crystal	symmetry	case	method	remark	result
HfO2-on-SiO2 dielectric stack on the (110) surface of silicon	-	O atom (bonded to 1 Si at 1.64 Å and 2 Hf at 2.14 to 2.20 Å; 2.4 Å from the defect's centre; 0.6 Å into the amorphous SiO2 from the SiO2/HfO2 interface nearest the channel's upper face) at an O vacancy (charge 0; 1.5 Å into the amorphous HfO2 from the SiO2/HfO2 interface nearest the channel's upper face) in a stack	HSE06 ΔSCF	atoms' shifts narrowly missed their lab check; one small model of the interface	core-level O 1s binding-energy shift (relative to the mean line inside the amorphous SiO2 on the channel's upper face without the defect) -0.21 eV
Si(100)-(2×1) with the dangling bond of every dimer atom saturated by one H	-	O atom (bonded to H, and to Si of the surface) of intact adsorbed OH, adsorbate coverage of 0.85 per nm²	PBEsol ΔSCF on r2SCAN+rVV10 geometries	not checked against measurements; a bond of the surface opens	core-level O 1s binding-energy shift (relative to O bonded to 2 H in gaseous H2O) -3.12 eV
SiO2 on 4H-SiC(1-100)	-	O atom (bonded to 1 C at 1.44 Å and 1 Si at 1.62 Å with an angle of 122°; 2.6 Å from the defect's centre; 1.0 Å into the amorphous SiO2 from the interface) at a Si dangling bond (backed by three C) (charge 0; spin moment 1 μB; 0.4 Å into the 4H-SiC from the interface) in a stack	HSE06 ΔSCF	atoms' shifts narrowly missed their lab check; one small model of the interface; the mean of any spin-split line	core-level O 1s binding-energy shift (relative to the mean line inside the amorphous SiO2 without the defect) -0.59 eV
amorphous In-Ga-Zn oxide (In:Ga:Zn = 1:4:1)	-	O atom (neighbours Ga at 1.81 Å (which has 4 O), Zn at 1.99 Å (4 O), In at 2.26 Å (5 O); 2.53 Å from the defect) at an O vacancy holding two H (charge 0; as two H on metals; the missing O was bonded to 1 In, 1 Ga and 1 Zn; nearest metals Zn at 2.1 Å, Ga at 2.2 Å, In at 2.6 Å, Ga at 2.8 Å and Zn at 3.1 Å)	HSE06 ΔSCF on r2SCAN geometries	not checked against measurements; a learned potential made the glass	core-level O 1s binding-energy shift (relative to its element's mean in the defect-free film) -0.76 eV
monoclinic HfO2	P21/c, #14	Al–Ca defect pair (AlHf–CaHf), charge -3, atom: O with 1 Al at 1.82 Å, 1 Hf at 2.01 Å and 1 Ca at 2.31 Å, 1.8 Å from the defect	HSE06 ΔSCF on r2SCAN geometries	such values missed their lab check	core-level O 1s binding-energy shift (relative to the same site in the perfect crystal) -1.49 eV; core-level O 1s binding-energy shift (relative to the mean over O's sites in the perfect crystal) -1.75 eV
amorphous In-Ga-Zn oxide (In:Ga:Zn = 5:1:3)	-	O atom (of a hydroxyl; neighbours In at 2.11 Å (which has 6 O), Zn at 2.13 Å (5 O); H at 1.008 Å; 1.01 Å from the defect) at interstitial H (charge +1; as a hydroxyl; nearest metals In at 2.5 Å, In at 2.6 Å, Zn at 2.6 Å, In at 2.7 Å and Zn at 2.7 Å)	r2SCAN ΔSCF	a learned potential made the glass; without the cell's charged background, about 0.2 eV higher per unit of positive charge	core-level O 1s binding-energy shift (relative to its element's mean in the defect-free film) 1.12 eV
amorphous phase of In-Ga-Zn-O with 10:1:1 cation stoichiometry	-	O atom (neighbours Ga at 1.85 Å (which has 4 O), Zn at 2.09 Å (5 O), In at 2.10 Å (4 O); 3.0 Å from the defect) at an O vacancy holding one H (charge +1; as H on metal; the missing O was bonded to 3 In and 1 Ga; nearest metals Ga at 1.9 Å, In at 2.3 Å, In at 2.5 Å, In at 2.8 Å and In at 3.5 Å)	r2SCAN ΔSCF	not checked against measurements; a learned potential made the glass; without the cell's charged background, about 0.2 eV higher per unit of positive charge	core-level O 1s binding-energy shift (relative to its element's mean in the defect-free film) 0.61 eV
zircon-type HfSiO4	-	Si–Si defect pair (SiHf–SiHf), charge 0, atom: O with 1 Si at 1.60 Å and 1 Hf at 2.10 Å, 2.7 Å from the defect	r2SCAN ΔSCF	such values missed their lab check	core-level O 1s binding-energy shift (relative to the perfect crystal) -1.30 eV; initial-state part of the O 1s shift (relative to the perfect crystal) -1.29 eV; final-state (screening) part of the O 1s shift (relative to the perfect crystal) -0.01 eV